Calculated properties

Task: estimate the rigid-ion Morse (force field) result for rhombohedral SnMg$_2$SiO$_6$ (R3) (+1.2% [0001] uniaxial strain).
Answer: E$_{strained}$ − E$_{unstrained}$ 1.045 meV per atom and uniaxial stress (tension positive) 2.686 GPa

Q: What does r2SCAN give for orthorhombic WRuO$_5$ (Amm2) (under biaxial strain of +2.25% in the (010) plane) (remark: doubtful)?
A: The E$_{strained}$ − E$_{unstrained}$ is 20.40 meV per atom.

Q: What does GFN1-xTB (tight binding) give for SnPbGe2Si16 (Pm) (+4.5% biaxial strain in the (001) plane)?
A: The E$_{strained}$ − E$_{unstrained}$ is 36.15 meV per atom and the average in-plane stress (tensile positive) is 4.857 GPa.

Task: estimate the Tersoff (force field) result for GeSi3 (P2/m) (-1.6% biaxial strain in the (100) plane).
Answer: E$_{strained}$ − E$_{unstrained}$ 6.944 meV per atom and average in-plane stress (tensile positive) -3.445 GPa

Task: estimate the PBEsol result for rhombohedral B$_2$CS (R3m) (+2.4% biaxial strain parallel to (11$\bar{2}$0), zero out-of-plane strain).
Answer: E$_{strained}$ − E$_{unstrained}$ 11.62 meV per atom and average in-plane stress (tensile positive) 8.250 GPa

Q: What does rigid-ion Morse (force field) give for orthorhombic ordered Sn$_{0.5}$Si$_{0.5}$O$_2$ (Cmmm) ([100]–[001] shear strain: +3.6%)?
A: The E$_{strained}$ − E$_{unstrained}$ is 10.39 meV per atom and the shear component of the stress tensor is 9.165 GPa.

Task: estimate the PBEsol result for rhombohedral AlInPSb (R3m) (+2% biaxial strain parallel to (0001), zero out-of-plane strain).
Answer: E$_{strained}$ − E$_{unstrained}$ 9.132 meV per atom and average in-plane stress (tensile positive) 2.582 GPa

Task: estimate the PBEsol result for chalcopyrite magnesium silicon nitride (-1.6% [001] uniaxial strain).
Answer: E$_{strained}$ − E$_{unstrained}$ 0.607 meV per atom and uniaxial stress (tension positive) -1.123 GPa